r²SCAN gives one impact of a neutral 50 eV Ar atom on α-quartz SiO2(0001) with 9.7 geminal silanols per nm², after 9.7 exchanges per nm² of OH for F (incident along the normal, on a line that passes 1.19 Å from F 1.3 Å above the top and 1.39 Å from Si at the top, slab at 0 K) (remark: not checked against measurements; one trajectory, not a mean) a lasting energy change (of the relaxed slab and whatever left it, at rest, over the untouched slab and the free projectile) of 4.03 eV.